DFT results

The initial uptake of HfCl4 with no inhibitor on bare TiN(100) versus amorphous SiO2 with 4.1 OH per nm² (precursor pressure of 10 Pa) was studied in transition-state theory on r2SCAN+rVV10 (no better than guessing on published processes) (remark: this method missed its lab check on sticking probabilities; first steps on ideal surfaces, not a film's selectivity; one patch of a glass that a learned potential made; the slab has a lower form; this approach missed its lab check on selectivity; uptake on TiN(100) may be too high), where its orders of magnitude in uptake-rate ratio, TiN(100) over SiO2, at 150 °C equals 0.0, its orders of magnitude in uptake-rate ratio, TiN(100) over SiO2, at 250 °C equals 0.0 and its orders of magnitude in uptake-rate ratio, TiN(100) over SiO2, at 350 °C equals 0.0.